PBEsol predicts that the (010) surface of Ti2TaAl3 (space group Cmmm) (17.8 Å film) has a surface energy of 1.8 J/m2.
LDA gives the (111) surface of Rb2TaCl6 (space group Fm-3m) (17.2 Å film) (remark: doubtful: it includes the strain energy of another functional's geometry) a surface energy of 0.2 J/m2.
PBEsol gives a (100)-oriented monoclinic Ag₅F₃Br₂ surface (space group No. 12) (20.6 Å slab) a surface energy of 0.3 J/m2.
r2SCAN gives a (101̄1)-oriented rhombohedral In₂Ti₂N surface (space group No. 166) (10.8 Å slab) a surface energy of 1.7 J/m2.
PET-OMat-S (machine-learned potential) gives a (100)-oriented monoclinic Cr₅W surface (space group No. 12) (8.6 Å slab) a surface energy of 3.2 J/m2.
r2SCAN+rVV10 predicts that a (110)-oriented tetragonal AlFe₂ surface (space group No. 141) (7.6 Å slab) (remark: doubtful: it includes the strain energy of another functional's geometry) has a surface energy of 2.5 J/m2.
HSE06 predicts that a (100)-oriented tetragonal Sn₅AuSb₄ surface (space group No. 139) (4.2 Å slab) (remark: doubtful: it includes the strain energy of another functional's geometry) has a surface energy of 0.3 J/m2.
MACE-MPA-0 (machine-learned potential) gives a (112̄0)-oriented trigonal Al₃InAs₂Sb₂ surface (space group No. 156) (10.6 Å slab) a surface energy of 0.3 J/m2.
r2SCAN predicts that a (101̄1)-oriented trigonal Mg₂CaP₂O₈ surface (space group No. 147) (11.5 Å slab) has a surface energy of 0.6 J/m2.
r2SCAN+rVV10 predicts that a (010)-oriented monoclinic Pb₄O₂SBr₂ surface (space group No. 12) (6.1 Å slab) has a surface energy of 0.6 J/m2.
HSE06 gives a (100)-oriented orthorhombic SnCoY surface (space group No. 62) (10.8 Å slab) (remark: doubtful: it includes the strain energy of another functional's geometry) a surface energy of 1.5 J/m2.
r2SCAN+rVV10 predicts that the (100) surface of Co2ZrGe2 (space group I4/mmm) (7.5 Å film) has a surface energy of 2.6 J/m2.
HISS predicts that the (100) surface of TiCu2 (space group Cmcm) (7.9 Å film) (remark: doubtful: it includes the strain energy of another functional's geometry) has a surface energy of 2.3 J/m2.
r2SCAN predicts that a (112̄0)-oriented rhombohedral scandium(III) telluride surface (space group No. 148) (10.6 Å slab) has a surface energy of 0.6 J/m2.
N12 gives the (100) surface of Ir8Ni (space group I4/mmm) (8.1 Å film) a surface energy of 3.1 J/m2.
HSEsol gives a (100)-oriented tetragonal Co₂CaSi₂ surface (space group No. 139) (7.7 Å slab) (remark: doubtful: it includes the strain energy of another functional's geometry) a surface energy of 2.2 J/m2.
optB88-vdW gives a (100)-oriented tetragonal Al₂Pt₅Y surface (space group No. 139) (4.1 Å slab) (remark: doubtful: it includes the strain energy of another functional's geometry) a surface energy of 1.8 J/m2.
r2SCAN gives the (010) facet of imiterite (HgAg₂S₂) (space group No. 14) (11.8 Å slab) a surface energy of 0.5 J/m2.
PET-MAD-S 1.6 (machine-learned potential) gives a (001)-oriented β-SnLi surface (17.1 Å slab) a surface energy of 0.7 J/m2.
HSE06 predicts that a (100)-oriented monoclinic Tl₃Na₂Br₅ surface (space group No. 12) (12.7 Å slab) has a surface energy of 0.2 J/m2.
PBEsol predicts that a (100)-oriented orthorhombic Ga₄InAs₄Sb surface (space group No. 44) (8.3 Å slab) has a surface energy of 0.6 J/m2.
HSE06 predicts that the (010) surface of cotunnite-type MnF2 (space group Pnma) (10.5 Å film) (remark: not the ground state; doubtful: the cells may differ in a second way, such as a distortion that only some of them made, so their differences needn't come from the stated change) has a surface energy of 0.2 J/m2.
LDA predicts that a (110)-oriented cubic SnNiSc surface (space group No. 216) (6.5 Å slab) has a surface energy of 1.8 J/m2.
WC gives a (101̄0)-oriented trigonal Pd₃Sc₂Mg surface (space group No. 164) (4.0 Å slab) (remark: doubtful: it includes the strain energy of another functional's geometry) a surface energy of 1.6 J/m2.